First-principles data

formula; space group; functional; mean density of states in a window of roughly ±0.2 eV centred on E_F [states/eV per atom]
MoReS4; Cm, No. 8; LDA; 0.414